Calculated properties

| compound | case | theory | remark | ligand uptake energy (negative = exothermic) [eV] |
|---|---|---|---|---|
| ScF3(100) at its fivefold site | reaction Sc(NH2)* + F* + NH3(g) → Sc(NH2)2* + HF(g) at a top Sc atom (originally bonded to 5 F), surface unit cell of 1.62 nm² | RPBE//r2SCAN+rVV10 | not checked against measurements; includes a rearrangement of the surface | 1.36 |